Computed values

gaseous RuCp(allyl)(CO), name: (allyl)(carbonyl)(cyclopentadienyl)ruthenium by G0W0@ωB97X-D3(BJ)//ωB97X-D3(BJ) (remark: not checked against measurements) => E_B of occupied level 13 (numbered from the HOMO, degenerate levels grouped) 14.9 eV, E_B of occupied level 14 (numbered from the HOMO, degenerate levels grouped) 16.0 eV, E_B of occupied level 15 (numbered from the HOMO, degenerate levels grouped) 17.9 eV, E_B of occupied level 16 (numbered from the HOMO, degenerate levels grouped) 18.3 eV, E_B of occupied level 17 (numbered from the HOMO, degenerate levels grouped) 18.4 eV, E_B of occupied level 18 (numbered from the HOMO, degenerate levels grouped) 21.4 eV